[HSE06@PBE] chalcopyrite cadmium silicon arsenide: theoretical minimum direct band gap = 1.279 eV [measured: band gap = 1.55 eV (chalcopyrite, at Γ)]
[optB88-vdW] InAlN2 (R-3m, No. 166): theoretical minimum direct band gap = 1.896 eV [measured: Al0.5In0.5N (alloy, wurtzite, P63mc): optical gap = 2.56 eV (film, sputtered on sapphire, degenerate n-type 10^20-10^21 cm-3, Burstein-Moss shifted)]